Calculated properties

F on O's site in amorphous InGaZnO4 of low density (5.24 g/cm³), at an O site originally bonded to Ga at 1.91 Å, Zn at 1.95 Å, In at 2.17 Å by HISS (remark: a learned potential made the glass; not checked against measurements; one site in one model) => transition level below conduction band (+1/-1) 0.19 eV